BEEF-vdW run on SrCo2As2 in I4/mmm finished: formation energy from the elements = -0.6 eV atom⁻¹
OFR2 run on Mo4Pt3Cu in Cmm2 (remark: doubtful: it includes the strain energy of another functional's geometry) finished: formation energy from the elements = -0.2 eV atom⁻¹